HISS predicts that N substituting for O, with F added, near the a-SiO₂/a-InGaZnO₄ interface (within non-crystalline InGaZnO₄, 3.0 Å from interface no. 1) (remark: one site in one model; a metastable level in HSE06; the glass itself may hold the carrier; includes a wider rearrangement of the stack; its depth differs with its charge; the same calculation in HSE06 missed its lab check) has an Et − Ev (+1/0), a-InGaZnO₄ of 3.01 eV and an Et − Ev (0/-1), a-InGaZnO₄ of 3.44 eV.
HISS predicts that oxygen interstitial close to the amorphous Al₂O₃/amorphous InGaZnO₄ interface (0.9 Å inside a-Al₂O₃ from interface 2, coordinated by 2 O (q = +2) or 3 Al (q = -2)) (remark: one site in one model; not converged with the cell's size; its depth differs with its charge; the same calculation in HSE06 missed its lab check) has an Et − Ev (+1/0), a-InGaZnO₄ of 1.74 eV.